First-principles data

| Compound | Space group | Case | Method | Remark | Result |
|---|---|---|---|---|---|
| bicrystal of bcc Mo with interstitial O at the asymmetric Σ33 33.6° boundary (-2 -13 5)∥(-3 -3 2) | - | site ranked 76 of 90 from the most stable by a learned potential, 0.72 solute atoms per nm² | r²SCAN | not checked against measurements | energy of segregation from the most favorable bulk Mo site (negative for exothermic segregation) -0.47 eV |
| the gas-phase dissociative ionization e⁻ + SO2H2 → HSO2⁺ (rearranged) + H + 2 e⁻ | - | - | ωB97M-V//ωB97X-D3(BJ) | not checked against measurements | 0 K thermochemical limit for the reaction 10.71 eV |
| protonolysis reaction Pt(CH2CHCH2)2(g) + N2H4(g) → Pt(CH2CHCH2)(NH2NH)(g) + CH3CHCH2(g) | - | - | transition-state theory with Eckart tunneling on ωB97M-V//ωB97X-D3(BJ) | this method missed its lab check on rates | log10 of the ratio of reaction rate to collision rate at 100 °C in the high-pressure limit -13.8; log10 of the ratio of reaction rate to collision rate at 200 °C in the high-pressure limit -12.0; log10 of the ratio of reaction rate to collision rate at 300 °C in the high-pressure limit -10.7; log10 of the ratio of reaction rate to collision rate at 400 °C in the high-pressure limit -9.9 |
| Si0.5Ge0.5(100) with 6.5 O atoms per nm² adsorbed onto its 2×1 phase of doubly Cl-occupied dimers (one Cl on each atom) | - | 1.23 nm² cell | r²SCAN+rVV10 | a rebuilt layer, which a real surface needn't reach; from a provisional projection; one random arrangement of the alloy | mean ICOHP of the intact back bonds to Ge, Si before the modification (surface Ge bonded to 1 O of the added atoms) -5.26 eV; mean ICOHP of the intact back bonds to Ge, Si after the modification (surface Ge bonded to 1 O of the added atoms) -5.41 eV |
| the gas-phase dissociation Zr(OMe)4(OH2) → Zr(OMe)4 + H2O | - | - | PBE0-D3(BJ)//ωB97X-D3(BJ) | not checked against measurements | dissociation energy at 0 K 0.34 eV |
| Ti(C2H5)(CH3)Cl2(ads) on Al3Ti(110) with Al termination | - | - | r²SCAN+rVV10//rev-vdW-DF2 | the same calculation in rev-vdW-DF2 missed its lab check | ΔEf [Ti(s), CH4(g), HCl(g), H2(g) reference] -2.60 eV |
| aqueous equilibrium [Ce(H2O)9]⁴⁺ ⇌ [Ce(OH)(H2O)7]³⁺ + H2O + H⁺ | - | - | LC-ωPBE-D3(BJ)/SMD//B3LYP-D4 with no outer waters and a literature proton hydration energy | the same calculation in ωB97M-V/SMD missed its lab check; the method's mean absolute error on like measurements is 4.1 log units | pK_a at 25 °C -12.0 |
| amorphous indium gallium zinc oxide with an atomic ratio of In:Ga:Zn = 4:1:1 | - | Ga atom (bonded to 4 O; 3.10 Å from the defect) at interstitial H (charge +1; as a hydroxyl; nearest metals In at 2.5 Å, In at 2.6 Å, In at 2.8 Å, Ga at 3.1 Å and In at 3.1 Å) | LAK on r²SCAN geometries | such values missed their lab check; a learned potential made the glass | gallium-71 quadrupolar coupling C_Q 15.3 MHz |
| monoclinic HfO2 | P21/c | Y on Hf's site, net spin 1 μB at charge 0 and 0 μB at charge -1 | HSE06 | the same atoms are lower as another defect; from an extrapolated curve; such values missed their lab check | Franck–Condon shift dFC in charge state 0, from the geometry of charge state -1 0.97 eV; Huang–Rhys factor S for relaxation in charge state 0 from the geometry of charge state -1 32 |
| an intermediate of the gas-phase addition WOCl4 + BCl3 → W(BCl2O)Cl5 | - | singlet, with both the old and the new bonds | PW6B95-D3(BJ)//ωB97X-D3(BJ) | not checked against measurements | enthalpy relative to the separated reactants at 298 K 1.1 kJ/mol |
| antiparallel-stacked bilayer SnSe2 (AbC CbA) | - | under a vertical pressure of 8 GPa, sites lettered from the bottom, anions in capitals | LDA | not checked against measurements | ΔE (ΔH) relative to AbC AcB stacking 673.44 meV per unit cell; vertical distance between the nearest atomic planes of adjacent layers 3.118 Å |
| atomic F adsorbed on hydroxylated MgO(111), with 13.1 bridging OH per nm² | - | coverage 1.09 per nm² | r²SCAN+rVV10 | a self-trapped state could be lower; the gap nearly closes, so it's sensitive to the cell and method; at best metastable, as a reacted form is lower in r2SCAN+rVV10 | net Bader charge of the adsorbate -0.84 e; vacuum-level change caused by the adsorbate 2.38 eV; adsorbate magnetic moment, Hirshfeld spin analysis, magnitude 0.00 Bohr magnetons |
| TiSi2 | Fddd | C interstitial defect (C_i), most stable site, C next to 4 Si, C taken from CH4 with release of H2 | r²SCAN | not checked against measurements | solution energy without ZPE correction 3.32 eV; ZPE-corrected solution energy 2.74 eV |
| the gas-phase dissociative ionization e⁻ + Ru(C4H6)(CO)2 → Ru(CO)2⁺ + 1,3-C4H6 + 2 e⁻ | - | ligand: butadiene | PBE0-D3(BJ)//ωB97X-D3(BJ) | not checked against measurements | 0 K thermochemical limit for the reaction 10.17 eV |
| gas-phase dissociation SiCl3(dmp)⁻ → SiCl3 + dmp⁻ | - | dmp: 3-dimethylaminopropyl | ωB97M-V//ωB97X-D3(BJ) | not checked against measurements | D(0 K) 4.28 eV |
| amorphous InGaZnO4 (a-InGaZnO4) | - | O atom (of a hydroxyl; neighbours Zn at 2.00 Å (which has 4 O), Zn at 2.15 Å (4 O), In at 2.18 Å (6 O); H at 0.979 Å; 0.98 Å from the defect) at interstitial H (charge +1; as a hydroxyl; nearest metals Zn at 2.5 Å, Zn at 2.5 Å, In at 2.6 Å, Zn at 2.7 Å and Ga at 3.1 Å), 1 eV broadening, energy scale calibrated to ZnO's measured peak | r²SCAN with a full core hole | not checked against measurements; a learned potential made the glass; includes a lasting rearrangement of the glass | cross section at the 1st of 2 maxima in the O K-edge NEXAFS spectrum 1.26 Mb; O K-edge XANES peak height (absolute cross section, 2nd of 2 peaks) 1.30 Mb |
| gas-phase dissociation SnH3(SMe) → SnH3 + SMe | - | - | B2GP-PLYP-D3(BJ)//ωB97X-D3(BJ) | not checked against measurements | dissociation energy at 0 K 2.91 eV |
| Co/Si-terminated CoSi(100) with one Si atom in the outermost plane replaced by Mg | - | - | rev-vdW-DF2 | this method missed its lab check on pure metals; the clean slab may be magnetic | formation energy of substitutional Mg on the Si site (referenced to the elemental solids) 0.71 eV |
| cation-codoped polar orthorhombic Hf0.5Zr0.5O2 containing In (12.5% of cation sites) and Ta (12.5% of cation sites) | - | stress-free, one quasi-random Hf12Zr12In4Ta4O64 cell, single domain, axis 1 the long one and 3 along the polarization as counted from fluorite | r²SCAN | not checked against measurements | C44 87 GPa; C55 77 GPa; C66 118 GPa |
| wurtzite AlN with Sr on 12.5% of the cation sites and Ge on 12.5% of the cation sites | - | stress-free, one quasi-random Al36Sr6Ge6N48 cell, single domain | r²SCAN+rVV10 | - | clamped-ion e33 -0.48 C/m²; e33 − e33^(0), with e33^(0) the clamped-ion term 1.63 C/m²; elastic stiffness coefficient C33, clamped-ion contribution 420 GPa |
| zinc-blende InP | - | Si at the In position (Si_In), charge +1, no free-carrier scattering, 1e20 defects/cm³ | PBEsol (partly with r²SCAN force constants) + T-matrix and Boltzmann transport | the same calculation in r2SCAN missed its lab check on dopants that give free carriers | lattice thermal conductivity at room temperature with defect scattering from the mass difference only 30.4 W/m-K |
| amorphous In-Zn oxide (In:Zn = 1:5) | - | O atom (bonded to 5 Zn; to 1 In and 3 Zn without the defect; 3.52 Å from the defect) at interstitial H (charge +1; as a hydroxyl; nearest metals Zn at 2.4 Å, Zn at 2.4 Å, Zn at 2.4 Å, Zn at 2.5 Å and Zn at 2.5 Å) | r²SCAN | not checked against measurements; a learned potential made the glass; without the cell's charged background, about 0.2 eV higher per unit of positive charge; with the core hole its sign may differ | O 1s BE shift (initial state only) vs. mean O BE of the defect-free film 0.49 eV; change in the atom's initial-state O 1s binding energy on introducing the defect 0.72 eV |
| GaAs | F-43m | Bi_As at the ISF on the (111) plane, charge 0 | r²SCAN (VASP) | - | Q_Bader(Bi), site nearest the fault plane -0.3 e; distance from Bi on the site closest to the fault plane to its nearest Ga neighbor 2.643 Å; Bi off-site displacement (site nearest the fault plane) 0.02 Å; Bader charge on Bi in the bulk-like region far from the fault -0.3 e; distance from Bi to its nearest Ga neighbor in the bulk-like region far from the fault 2.638 Å; distance of the Bi atom from its ideal site in the bulk-like region far from the fault 0.00 Å |
| clean Si(100)-p(2×2) with buckled dimers | - | reacted SiMe3F (split into C3H9Si (on Si) and F (on Si)), coverage 0.85 per nm² | r²SCAN on r²SCAN+rVV10 geometries | other products may be lower | vacuum-level shift upon adsorption (vs. the adsorbate-free surface) -0.37 eV |